{"formula": "hexagonal HfPd₂Si", "sg": "P6₃/mmc, No. 194", "case": "with the lattice vectors of HfPd₂Al", "xc": "DFT-r2SCAN", "phonon resistivity ρph perpendicular to c at room temperature [uOhm cm]": 33.95, "c-axis resistivity due to electron-phonon scattering at room temperature [uOhm cm]": 132.3, "electron-phonon interaction constant lambda": 0.772, "mean free path le of conduction electrons at room temperature [nm]": 4.431}
{"formula": "kesterite Ag₂ZnSiS₄", "case": "-0.8% uniaxial deformation along [110]", "xc": "DFT-PBEsol", "remark": "without LO-TO splitting", "highest optical phonon frequency at Γ [1/cm]": 487}
{"formula": "tetragonal CaAuAgGe₂", "sg": "I-4m2, No. 119", "xc": "DFT-r2SCAN", "electronic DOS in a window of about ±0.2 eV centered on the Fermi energy [states/eV per atom]": 0.277}
{"formula": "anatase HfO2", "sg": "I41/amd", "xc": "DFT-r2SCAN", "calculated smallest direct gap [eV]": 5.273, "experiment": "HfO2 (phase not stated): smallest direct gap = 5.9 eV"}
{"formula": "Ga2SiSe", "sg": "I-42d", "case": "-0.5% biaxial strain in the (100) plane", "xc": "DFT-PBEsol", "min. optical phonon freq. at Γ (imag. as negative) [1/cm]": 66.16}
{"formula": "Pb2Cd2S3Se", "sg": "R-3m", "xc": "DFT-r2SCAN", "calculated band gap Eg [eV]": 0.88}
{"formula": "ZnCdHg2SeTe3", "sg": "Pmm2", "xc": "DFT (LDA)", "compression modulus [GPa]": 50}
{"formula": "tetragonal Sr₃Lu₂O₅Te", "sg": "P4/mmm, No. 123", "xc": "DFT (LDA)", "formation energy [eV/atom]": -3.14}
{"formula": "rhombohedral Lu₂Rh₃Ge", "sg": "R-3m, No. 166", "xc": "DFT-r2SCAN", "formation energy [eV/atom]": -0.96}
{"formula": "Rb2CaF4", "sg": "I4/mmm", "xc": "r²SCAN+D3(BJ)", "calculated band gap Eg [eV]": 6.86}
{"formula": "rhombohedral ordered Cd₀.₂Zn₀.₈O", "sg": "R3m, No. 160", "xc": "DFT-PBEsol", "atomic volume [A^3/atom]": 12.5}
{"formula": "V3Zn", "sg": "P4/mmm", "case": "on the lattice of V3Al", "xc": "DFT-r2SCAN", "phonon resistivity ρph perpendicular to c at room temperature [uOhm cm]": 39.94, "c-axis resistivity due to electron-phonon scattering at room temperature [uOhm cm]": 63.74, "electron-phonon interaction constant lambda": 0.728, "mean free path le of conduction electrons at room temperature [nm]": 2.194}
{"formula": "monoclinic Na₂HfO₃", "sg": "C2/c, No. 15", "xc": "HSE06+BSE", "exciton binding energy (lowest direct state) [eV]": 0.848, "excitation energy of the lowest-lying bright excitonic state [eV]": 4.289, "refractive index at 589 nm including excitonic effects": 1.784}
{"formula": "Au4Si", "sg": "I-42m", "case": "-1.5% uniaxial strain along [110]", "xc": "PET-OMat-S (machine-learned potential)", "remark": "without LO-TO splitting", "highest optical phonon frequency at Γ [1/cm]": 297}
{"formula": "trigonal BaCa₂P₂", "sg": "P-3m1, No. 164", "case": "-1.5% uniaxial deformation along [11-20]", "xc": "DFT (LDA)", "atomic volume [A^3/atom]": 28.9}
{"formula": "cubic Ba₂AuAs", "sg": "Fm-3m, No. 225", "xc": "PET-OMAD-S (machine-learned potential)", "arithmetic mean of the Voigt and Reuss shear moduli [GPa]": 20.94, "Young's modulus (Voigt–Reuss–Hill average) [GPa]": 53.20, "elastic modulus C11 [GPa]": 76.83, "elastic modulus C12 [GPa]": 19.56, "elastic modulus C44 [GPa]": 16.95, "Poisson's ratio from the Hill-averaged bulk and shear moduli": 0.271}